DFT results

t-phase Hf₀.₅Zr₀.₅O₂ (P42/nmc) with 6.25% Ba (cation-site basis) and 3.12% compensating O vacancies (O-site basis), in-plane cell vectors of the polar phase's (001) plane scaled by +2% biaxial strain, own orientation of lowest energy, one special quasi-random Hf₁₅Zr₁₅Ba₂O₆₂ cell; PBEsol (remark: the same calculation in r2SCAN+rVV10 missed its lab check; the tetragonal cell is distorted, and is tetragonal only on average); mean static relative permittivity at constant strain 31.6; static ε^S33 in the film frame, with the fourfold axis in the film plane 36.7; smallest principal static relative permittivity, strain-clamped 24.7; middle principal static relative permittivity at fixed strain 32.0; largest principal static εr at constant strain 38.0
Hf₀.₅Zr₀.₅O₂:Mg (3.12 cat%) in the monoclinic P21/c phase with compensating V_O on 1.56% of sites, in-plane cell vectors of the polar phase's (001) plane scaled by 0% biaxial strain, own orientation of lowest energy, one special quasi-random Zr₁₆Hf₁₅MgO₆₃ cell; PBEsol (remark: not checked against measurements); mean static relative permittivity at constant strain 19.1; static permittivity normal to the film at fixed strain, with its long axis along the film's normal and its twofold axis in the film's plane 16.1; ⟨ε∞⟩ 5.08; smallest principal static relative permittivity, strain-clamped 15.8; middle principal static relative permittivity at fixed strain 20.5; largest principal static εr at constant strain 21.1
polar orthorhombic (Pca21) Hf₀.₅Zr₀.₅O₂ with Lu on 6.25% of the cation sites and compensating vacancies on 1.56% of the O sites, (111) thin film under -2% biaxial strain, one quasirandom Hf₁₅Zr₁₅Lu₂O₆₃ supercell; r2SCAN+rVV10 (remark: not checked against measurements); mean static relative permittivity at constant strain 21.7; ε⊥ (static, normal to the film plane, fixed strain) 22.3; ⟨ε∞⟩ 4.84; static dielectric constant along the long a axis at fixed strain 18.8; ε22(0), electronic plus ionic, at fixed strain 22.5; static dielectric tensor component ε33 at fixed strain, with 3 along the polar axis c 23.7
polar orthorhombic (Pca21) ZrO₂ with Gd on 6.25% of the cation sites and compensating vacancies on 1.56% of the O sites, (001) thin film under +2% biaxial strain, one quasirandom Zr₃₀Gd₂O₆₃ supercell; LDA (remark: not checked against measurements); mean static relative permittivity at constant strain 27.5; ε⊥ (static, normal to the film plane, fixed strain) 30.1; ⟨ε∞⟩ 5.41; static dielectric constant along the long a axis at fixed strain 22.6; ε22(0), electronic plus ionic, at fixed strain 29.9; static dielectric tensor component ε33 at fixed strain, with 3 along the polar axis c 30.1
HfO₂:Gd (6.25 cat%) in the monoclinic P21/c phase with compensating V_O on 1.56% of sites, in-plane cell vectors of the polar phase's (001) plane scaled by 0% biaxial strain, own orientation of lowest energy, one special quasi-random Hf₃₀Gd₂O₆₃ cell; r2SCAN+rVV10 (remark: not checked against measurements); mean static relative permittivity at constant strain 17.1; static permittivity normal to the film at fixed strain, with its long axis along the film's normal and its twofold axis in the film's plane 14.7; ⟨ε∞⟩ 4.54; smallest principal static relative permittivity, strain-clamped 14.3; middle principal static relative permittivity at fixed strain 18.2; largest principal static εr at constant strain 18.7
polar orthorhombic (Pca21) HfO₂ with La on 6.25% of the cation sites and compensating vacancies on 1.56% of the O sites, (001) thin film under +1% biaxial strain, one quasirandom Hf₃₀La₂O₆₃ supercell; PBEsol (remark: not checked against measurements); mean static relative permittivity at constant strain 24.4; ε⊥ (static, normal to the film plane, fixed strain) 24.8; ⟨ε∞⟩ 5.10; static dielectric constant along the long a axis at fixed strain 21.8; ε22(0), electronic plus ionic, at fixed strain 26.7; static dielectric tensor component ε33 at fixed strain, with 3 along the polar axis c 24.8
polar orthorhombic (Pca21) HfO₂ with Mn on 9.38% of the cation sites and compensating vacancies on 4.69% of the O sites, σ = 0, single SQS configuration, Hf₂₉Mn₃O₆₁; r2SCAN+rVV10 (remark: the polar phase is strongly distorted; linear only in small fields); mean static relative permittivity at constant strain 28.8; static dielectric constant along the long a axis at fixed strain 20.4; ε22(0), electronic plus ionic, at fixed strain 25.1; static dielectric tensor component ε33 at fixed strain, with 3 along the polar axis c 41.0
Al/Ta co-substituted ZrO₂ (monoclinic, P21/c) with cation fractions of 6.25% and 6.25%, respectively, in-plane cell vectors of the polar phase's (001) plane scaled by 0% biaxial strain, own orientation of lowest energy, one special quasi-random Zr₂₈Al₂Ta₂O₆₄ cell; PBEsol (remark: not checked against measurements); mean static relative permittivity at constant strain 21.3; static permittivity normal to the film at fixed strain, with its long axis along the film's normal and its twofold axis in the film's plane 17.5; ⟨ε∞⟩ 5.31; smallest principal static relative permittivity, strain-clamped 17.3; middle principal static relative permittivity at fixed strain 23.2; largest principal static εr at constant strain 23.3
Ge-doped monoclinic Hf₀.₅Zr₀.₅O₂ (P21/c) with 18.8% of cation sites substituted, σ = 0, single SQS configuration, Hf₁₃Zr₁₃Ge₆O₆₄; LDA; mean static relative permittivity at constant strain 18.5; smallest principal static relative permittivity, strain-clamped 15.9; middle principal static relative permittivity at fixed strain 18.9; largest principal static εr at constant strain 20.6
polar orthorhombic (Pca21) Hf₀.₅Zr₀.₅O₂ with Ga on 6.25% of the cation sites and compensating vacancies on 1.56% of the O sites, (001) thin film under -3% biaxial strain, one quasirandom Hf₁₅Zr₁₅Ga₂O₆₃ supercell; PBEsol (remark: not checked against measurements); mean static relative permittivity at constant strain 24.1; ε⊥ (static, normal to the film plane, fixed strain) 29.1; ⟨ε∞⟩ 5.29; static dielectric constant along the long a axis at fixed strain 19.8; ε22(0), electronic plus ionic, at fixed strain 23.5; static dielectric tensor component ε33 at fixed strain, with 3 along the polar axis c 29.1
perovskite-phase BaZrO₃, (001) film at +1% biaxial strain, space group Fmmm, pseudocubic axes a ≤ b, single domain at 0 K and fixed strain; LDA (remark: not checked against measurements; its symmetry isn't settled); average total (electronic + ionic) dielectric constant 56.0; total (electronic + ionic) out-of-plane dielectric constant 46.0; static relative permittivity along the a axis 53.7; total (electronic + ionic) dielectric constant along b 68.4; εc(0) 46.0
tetragonal Hf₀.₅Zr₀.₅O₂ (P42/nmc), in-plane cell vectors of the polar phase's (011) plane scaled by 0% biaxial strain, own orientation of lowest energy, one special quasi-random Hf₁₆Zr₁₆O₆₄ cell; r²SCAN (remark: the same calculation in r2SCAN+rVV10 missed its lab check; functionals disagree widely); mean static relative permittivity at constant strain 88.9; static ε^S33 in the film frame, with the fourfold axis in the film plane 135.1; smallest principal static relative permittivity, strain-clamped 17.3; middle principal static relative permittivity at fixed strain 114.3; largest principal static εr at constant strain 135.1
Ca₂ZrO₄ member of the Ruddlesden-Popper homologous series, (001) film at +2% biaxial strain, space group Pbca, the ideal Ruddlesden-Popper cell's axes a ≤ b, single domain at 0 K and fixed strain; r2SCAN+rVV10 with PBEsol's Born charges and ε∞ (remark: not checked against measurements); average total (electronic + ionic) dielectric constant 23.7; total (electronic + ionic) out-of-plane dielectric constant 13.8; static relative permittivity along the a axis 28.6; total (electronic + ionic) dielectric constant along b 28.6; εc(0) 13.8
perovskite SrTiO3, (110) film clamped to the lattice of SrVO3, space group Imma, pseudocubic axes a ≤ b, single domain at 0 K and fixed strain; LDA (remark: the same calculation in r2SCAN+rVV10 missed its lab check; functionals disagree over twofold along one direction; functionals disagree on whether it's polar; omits the quantum motion that keeps real SrTiO3 non-polar); average total (electronic + ionic) dielectric constant 318; total (electronic + ionic) out-of-plane dielectric constant 426; static relative permittivity along the a axis 420; total (electronic + ionic) dielectric constant along b 434; εc(0) 101
polar orthorhombic (Pca21) Hf₀.₅Zr₀.₅O₂ with Ga on 12.5% of the cation sites and compensating vacancies on 3.12% of the O sites, (111) thin film under +2% biaxial strain, one quasirandom Hf₁₄Zr₁₄Ga₄O₆₂ supercell; r2SCAN+rVV10 (remark: not checked against measurements; the polar phase is strongly distorted); mean static relative permittivity at constant strain 28.8; ε⊥ (static, normal to the film plane, fixed strain) 29.3; ⟨ε∞⟩ 4.71; static dielectric constant along the long a axis at fixed strain 20.1; ε22(0), electronic plus ionic, at fixed strain 29.4; static dielectric tensor component ε33 at fixed strain, with 3 along the polar axis c 36.8
Sc/W co-substituted HfO₂ (monoclinic, P21/c) with cation fractions of 6.25% and 3.12%, respectively, σ = 0, single SQS configuration, Hf₂₉Sc₂WO₆₄; r2SCAN+rVV10; mean static relative permittivity at constant strain 17.9; smallest principal static relative permittivity, strain-clamped 14.5; middle principal static relative permittivity at fixed strain 18.6; largest principal static εr at constant strain 20.5
anatase TiO₂ co-doped with 2 Ga and 2 Sb on Ti sites per 8 formula units, most stable of the configurations tested, unstressed P2 structure, axes as in ideal anatase with a ≤ b, single-domain constant-strain values at 0 K; LDA (remark: the same calculation in r2SCAN+rVV10 missed its lab check); average total (electronic + ionic) dielectric constant 18.9; static relative permittivity along the a axis 19.9; total (electronic + ionic) dielectric constant along b 19.9; εc(0) 17.1
Pca2₁ Hf₀.₅Zr₀.₅O₂ with 6.25% Ce on the cation sites, (001) thin film under -1% biaxial strain, one quasirandom Hf₁₅Zr₁₅Ce₂O₆₄ supercell; LDA (remark: not checked against measurements); mean static relative permittivity at constant strain 23.3; ε⊥ (static, normal to the film plane, fixed strain) 24.6; ⟨ε∞⟩ 5.50; static dielectric constant along the long a axis at fixed strain 20.4; ε22(0), electronic plus ionic, at fixed strain 25.0; static dielectric tensor component ε33 at fixed strain, with 3 along the polar axis c 24.6
monoclinic (P21/c) Hf0.5Zr0.5O2 with Ca on 3.12% of the cation sites and compensating vacancies on 1.56% of the O sites, clamped to the polar phase's (001) plane at +1% biaxial strain, in its own lowest orientation, one quasi-random Zr16Hf15CaO63 cell; PBEsol (remark: not checked against measurements); mean static relative permittivity at constant strain 20.0; static permittivity normal to the film at fixed strain, with its long axis along the film's normal and its twofold axis in the film's plane 16.6; ⟨ε∞⟩ 5.08; smallest principal static relative permittivity, strain-clamped 16.3; middle principal static relative permittivity at fixed strain 21.7; largest principal static εr at constant strain 21.9
monoclinic (P21/c) HfO2 with C on 6.25% of the cation sites, stress-free, one quasi-random Hf30C2O64 cell; r²SCAN; mean static relative permittivity at constant strain 16.6; smallest principal static relative permittivity, strain-clamped 14.5; middle principal static relative permittivity at fixed strain 17.2; largest principal static εr at constant strain 17.9
m-HfO₂ (space group P21/c) with substitutional Y at 12.5% and Ti at 6.25% of cation sites plus charge-compensating vacancies at 3.12% of O sites, σ = 0, single SQS configuration, Hf₂₆Y₄Ti₂O₆₂; PBEsol; mean static relative permittivity at constant strain 18.9; smallest principal static relative permittivity, strain-clamped 15.5; middle principal static relative permittivity at fixed strain 19.6; largest principal static εr at constant strain 21.8
Mo-doped t-ZrO₂ (P42/nmc) with 6.25% of cation sites substituted and 3.12% of cation sites vacant for charge compensation, σ = 0, single SQS configuration, Zr₂₉Mo₂O₆₄; HSE06 (remark: the same calculation in r2SCAN+rVV10 missed its lab check; the tetragonal cell is distorted, and is tetragonal only on average); mean static relative permittivity at constant strain 37.9; smallest principal static relative permittivity, strain-clamped 21.8; middle principal static relative permittivity at fixed strain 43.5; largest principal static εr at constant strain 48.3
Ti-doped monoclinic Hf₀.₅Zr₀.₅O₂ (P21/c) with 12.5% of cation sites substituted, in-plane cell vectors of the polar phase's (111) plane scaled by 0% biaxial strain, own orientation of lowest energy, one special quasi-random Hf₁₄Zr₁₄Ti₄O₆₄ cell; r2SCAN+rVV10 (remark: not checked against measurements; the monoclinic phase is strongly distorted); mean static relative permittivity at constant strain 28.6; clamped out-of-plane static permittivity, long axis ≈55° and twofold axis ≈55° from the film normal, normal within its acute angle 25.4; ⟨ε∞⟩ 4.91; smallest principal static relative permittivity, strain-clamped 17.6; middle principal static relative permittivity at fixed strain 28.9; largest principal static εr at constant strain 39.5
perovskite SrTiO₃ with 5 Sr replaced by Ca in a supercell of 8 formula units, one quasi-random cell, stress-free, space group Pm, pseudocubic axes a ≤ b ≤ c, single domain at 0 K and fixed strain; LDA (remark: the same calculation in r2SCAN+rVV10 missed its lab check; the perovskite cell's tilts and polarity may come from its cation order; the cell is polar, so this may be a frozen ferroelectric's response; omits the quantum motion that keeps real SrTiO3 non-polar); average total (electronic + ionic) dielectric constant 180; static relative permittivity along the a axis 211; total (electronic + ionic) dielectric constant along b 184; εc(0) 145
polar orthorhombic (Pca21) HfO2 with Be on 9.38% of the cation sites and compensating vacancies on 4.69% of the O sites, stress-free, one quasi-random Hf29Be3O61 cell; r²SCAN (remark: the polar phase is strongly distorted; a more distorted form of the stress-free polar phase is lower); mean static relative permittivity at constant strain 22.6; static dielectric constant along the long a axis at fixed strain 19.4; ε22(0), electronic plus ionic, at fixed strain 22.8; static dielectric tensor component ε33 at fixed strain, with 3 along the polar axis c 25.6
polar orthorhombic (Pca21) HfO₂ with Ba on 3.12% of the cation sites and compensating vacancies on 1.56% of the O sites, (001) thin film under -2% biaxial strain, one quasirandom Hf₃₁BaO₆₃ supercell; r2SCAN+rVV10 (remark: not checked against measurements); mean static relative permittivity at constant strain 19.8; ε⊥ (static, normal to the film plane, fixed strain) 21.5; ⟨ε∞⟩ 4.73; static dielectric constant along the long a axis at fixed strain 17.8; ε22(0), electronic plus ionic, at fixed strain 20.2; static dielectric tensor component ε33 at fixed strain, with 3 along the polar axis c 21.5
polar orthorhombic (Pca21) ZrO2 with Ga on 3.12% of the cation sites and Ta on 3.12% of the cation sites, stress-free, one quasi-random Zr30GaTaO64 cell; PBEsol; mean static relative permittivity at constant strain 26.9; static dielectric constant along the long a axis at fixed strain 22.7; ε22(0), electronic plus ionic, at fixed strain 29.6; static dielectric tensor component ε33 at fixed strain, with 3 along the polar axis c 28.5
tetragonal (P42/nmc) HfO2 with Er on 18.8% of the cation sites and compensating vacancies on 4.69% of the O sites, stress-free, one quasi-random Hf26Er6O61 cell; r2SCAN+rVV10 (remark: this method missed its lab check; the tetragonal cell is distorted, and is tetragonal only on average; the cell is held, and may deform if free; nearer to cubic than to tetragonal); mean static relative permittivity at constant strain 37.0; smallest principal static relative permittivity, strain-clamped 24.8; middle principal static relative permittivity at fixed strain 27.2; largest principal static εr at constant strain 59.0
polar o-phase (Pca21) Hf₀.₅Zr₀.₅O₂ containing uncompensated O vacancies at a site concentration of 6.25%, σ = 0, single SQS configuration, Hf₁₆Zr₁₆O₆₀; HSE06 (remark: not checked against measurements); mean static relative permittivity at constant strain 22.5; ⟨ε∞⟩ 5.27; static dielectric constant along the long a axis at fixed strain 20.0; ε22(0), electronic plus ionic, at fixed strain 24.2; static dielectric tensor component ε33 at fixed strain, with 3 along the polar axis c 23.4
t-phase Hf₀.₅Zr₀.₅O₂ (P42/nmc) with 9.38% Cd (cation-site basis) and 4.69% compensating O vacancies (O-site basis), σ = 0, single SQS configuration, Zr₁₅Hf₁₄Cd₃O₆₁; PBEsol (remark: the same calculation in r2SCAN+rVV10 missed its lab check; the tetragonal cell is distorted, and is tetragonal only on average; the cell is held, and may deform if free); mean static relative permittivity at constant strain 31.0; smallest principal static relative permittivity, strain-clamped 25.6; middle principal static relative permittivity at fixed strain 31.7; largest principal static εr at constant strain 35.6
polar Pca2₁ Hf₀.₅Zr₀.₅O₂ with cation-site fractions of 12.5% Sc and 12.5% Ta, σ = 0, single SQS configuration, Hf₁₂Zr₁₂Sc₄Ta₄O₆₄; r2SCAN+rVV10; mean static relative permittivity at constant strain 23.6; static dielectric constant along the long a axis at fixed strain 20.8; ε22(0), electronic plus ionic, at fixed strain 25.6; static dielectric tensor component ε33 at fixed strain, with 3 along the polar axis c 24.5
polar orthorhombic (Pca21) Hf0.5Zr0.5O2 with Gd on 12.5% of the cation sites and Ta on 12.5% of the cation sites, stress-free, one quasi-random Hf12Zr12Gd4Ta4O64 cell; PBEsol; mean static relative permittivity at constant strain 26.1; static dielectric constant along the long a axis at fixed strain 22.6; ε22(0), electronic plus ionic, at fixed strain 29.0; static dielectric tensor component ε33 at fixed strain, with 3 along the polar axis c 26.6